Calculated properties

Calculations on holes in diamond-cubic Ge (space group Fd-3m) with r²SCAN+SOC (remark: The undoped crystal's own electrons and holes change the coefficient by 10 μV/K or more up to 10¹⁹ per cm³ at 600 K and up to 10¹⁹ at 900 K, and the second set's often at heavier doping and lower temperature too. Those values, of which some even have their sign reversed, hang on the gap, and on giving electrons and holes the same relaxation time. r2SCAN usually makes a gap too narrow. HSE06 gives these bands a gap of 0.69 eV) yield a Seebeck coefficient at 600 K (doping 1e+18 per cm³) of 3 μV/K, a Seebeck coefficient at 600 K (doping 1e+19 per cm³) of 290 μV/K, a Seebeck coefficient at 600 K (doping 1e+20 per cm³) of 151 μV/K and a Seebeck coefficient at 600 K (doping 1e+21 per cm³) of 53 μV/K.
With DFT (r2SCAN), we obtain for PbFCl-type YOCl (temp. 600 K) a lattice thermal conductivity (a) of 3.6 W/(m K), a lattice thermal conductivity (b) of 3.6 W/(m K) and a lattice thermal conductivity (c) of 0.89 W/(m K).